1. Sr2Au5Al5 (Pmmm), Ag substituting for Au (next to 6 Al), 1 in 10: HSE energy of substitution 0.69 eV